Simulation summary

With r²SCAN+rVV10, we obtain for Bi4PdTe3 (R3m) an atomic volume of 31 Å³/atom.
With HSE, we obtain for PbSe3 (P21/m) a Fröhlich scattering rate for electrons or holes, whichever is lower of 32.7 per ps.
With derived from AMSET without the carriers' screening of phonons (r²SCAN's bands fitted to HSE06's, with spin-orbit coupling), and from the phonons' Boltzmann equation (r²SCAN+rVV10), we obtain for TlPb4LaSe6 (I41/amd) (temperature: 300) a ZT_max (p-type, T = 600 K, κph scaled from 300 K) of 0.44.
Calculations on MgSi2P2Cl2 (R-3m) with Slack's formula on r²SCAN+rVV10's elastic constants yield a phonon thermal conductivity at T = 300 K (Slack model) of 3.3 W m-1 K-1.
Calculations on Zn2SnGeP4 (I-4) with r²SCAN+rVV10 yield an elastic shear modulus of 49 GPa and a Young's modulus of 121 GPa.
With HSE, we obtain for NiTi3O7 (P21/m) (no spin) an E_f of -2.7 eV per atom.
Calculations on chalcopyrite MgGeSb2 with r²SCAN yield a density of 4.50 g/cm3, an energy above the lowest-energy combination of other phases of 76 meV atom⁻¹ and an E_coh of 2.81 eV per atom.
With r²SCAN, we obtain for the (110) surface of ZnMnS2 (Pmc21) a γ_surf of 0.5 J/m^2.